First-principles data

crystal & system & functional & remark & infrared band strength per cell for out-of-plane polarisation [km/mol] \\
\hline
α-cristobalite SiO2(101) with 4.9 single silanols per nm² & band of the bend of OH bonded to Si (the highest in wavenumber of 4 such; one mode per cell) at the reacting site after the step O-Ru(C5H5)* + HCOOH → O-Ru(O2CH)* + CpH (earlier: RuCp2 binds at O-H and loses Cp as CpH), 1.6 nm² cell & rev-vdW-DF2 & not checked against measurements; the product may have lower forms & 8.6 \\